low-density amorphous InGaZnO4 (4.75 g/cm³), Zn atom (bonded to 4 O; 3.29 Å from the defect) at an O vacancy holding one H (charge +1; as H on metal; the missing O was bonded to 2 In and 1 Ga; nearest metals Ga at 1.8 Å, In at 2.3 Å, In at 2.4 Å, Ga at 3.3 Å and Zn at 3.4 Å) by r²SCAN (remark: such values missed their lab check; a learned potential made the glass) => quadrupole coupling C_Q of ⁶⁷Zn 33.7 MHz, field-gradient asymmetry η 0.88